Simulation summary

When AuSiAs in R3m, #160 is calculated with DFT (r2SCAN), the enthalpy of formation is -0.10 eV per atom. We ran DFT (r2SCAN) on Li14MgSi4 in I-42d, #122 and found that its enthalpy of formation is -0.27 eV per atom. We ran DFT (r2SCAN) on Tc2N in P63/mmc, #194 and found that its enthalpy of formation is -0.21 eV per atom. When Ag2Sn2Bi in P4/mbm, #127 is calculated with DFT (r2SCAN), the enthalpy of formation is 0.20 eV per atom. We ran r²SCAN+rVV10 on RbTlS in P3m1, #156 and found that its enthalpy of formation is -0.84 eV per atom. When SrLa2YCo in P4/mmm, #123 is calculated with DFT (r2SCAN), the enthalpy of formation is 0.05 eV per atom. When Zr2BS in R-3m, #166 is calculated with DFT (r2SCAN), the enthalpy of formation is -1.36 eV per atom. When nabimusaite (KCa12Si4O18(SO4)2F) is calculated with DFT (r2SCAN), the enthalpy of formation is -3.08 eV per atom. When Eu2H5 in I41/amd is calculated with DFT (r2SCAN), the enthalpy of formation is -0.59 eV per atom. We ran DFT (r2SCAN) on GdOs2GeSi in I4mm, #107 and found that its enthalpy of formation is -0.60 eV per atom. We ran DFT (r2SCAN) on Li2CePaSe4 in P2/m, #10 and found that its enthalpy of formation is -1.69 eV per atom. We ran DFT (r2SCAN) on Ca4InSi in C2/c, #15 and found that its enthalpy of formation is -0.45 eV per atom.